rMS-RPBEl run on rhombohedral NiMnSe3 (space group R-3) (remark: doubtful: it includes the strain energy of another functional's geometry) finished: enthalpy of formation = -0.27 eV per atom
PBEsol run on monoclinic Al2Ga6P4Sb3As (space group Cm) finished: enthalpy of formation = -0.26 eV per atom